First-principles data

crystal & symmetry & system & functional & remark & result \\
\hline
amorphous InGaZnO4 of low density (4.75 g/cm³) & - & Zn atom (bonded to 3 O; 3.68 Å from the defect) at an O vacancy holding two H (charge 0; as two H on metals; the missing O was bonded to 2 In, 1 Ga and 1 Zn; nearest metals Zn at 2.0 Å, Ga at 2.4 Å, In at 2.5 Å, In at 2.5 Å and Ga at 3.3 Å) & HSE06 on r2SCAN geometries & such values missed their lab check; a learned potential made the glass & C_Q(⁶⁷Zn) -52.7 MHz \\
alpha-quartz SiO2 & P3221 & F on O's site next to interstitial H, charge -1, spin 1/2, about C1 symmetry, nucleus: Si with 3 O at 1.64 to 1.66 Å, 1 H at 1.82 Å and 1 Si at 2.58 Å, with the most spin & PBEsol on HSE06 geometries & this charge is never the stable one & spin density integrated over the atom's Voronoi cell 0.374 electrons \\